## orthorhombic CaMgPd in Pnma, no. 62
DFT-r2SCAN results
energy release (−ΔE) on reactive uptake of O₂: 12.15 eV per molecule
gravimetric O₂ uptake in the first step: 9.4 %

## trigonal PbCdSe₂ in P3m1, no. 156
r2SCAN+rVV10 results
remark: the crystal is unstable
energy release (−ΔE) on reactive uptake of O₂: 3.11 eV per molecule

## rhombohedral CdCN₂ (cadmium cyanamide) in R3̄m, no. 166
r2SCAN+rVV10 results
energy release (−ΔE) on reactive uptake of O₂: 5.02 eV per molecule
gravimetric O₂ uptake in the first step: 31.5 %

## hexagonal K₅AuAs₂ in P6₃/mmc, no. 194
r2SCAN+rVV10 results
energy release (−ΔE) on reactive uptake of O₂: 6.91 eV per molecule
gravimetric O₂ uptake in the first step: 8.9 %

## hexagonal K₂S₂ (potassium disulfide) in P6̄2m, no. 189
r2SCAN+rVV10 results
energy release (−ΔE) on reactive uptake of O₂: 5.30 eV per molecule
gravimetric O₂ uptake in the first step: 22.5 %

## Tl4Nb2S11 in C2
r2SCAN+rVV10 results
remark: the crystal is unstable
energy release (−ΔE) on reactive uptake of O₂: 5.18 eV per molecule

## orthorhombic CsSmZnTe₃ in Cmcm, no. 63
DFT-r2SCAN results
energy release (−ΔE) on reactive uptake of O₂: 7.11 eV per molecule
gravimetric O₂ uptake in the first step: 2.2 %

## Hf2InC MAX phase in P63/mmc, species: O2
DFT-r2SCAN results
energy release (−ΔE) on reactive uptake of O₂: 10.46 eV per molecule
gravimetric O₂ uptake in the first step: 3.3 %